Task: estimate the HSE06, on the structure from r²SCAN, of the electrons alone, at long wavelengths result for orthorhombic W<sub>3</sub>Lu<sub>2</sub>O<sub>12</sub>.
Answer: n<sub>HSE06</sub> 1.624 and Δn (HSE06) 0.019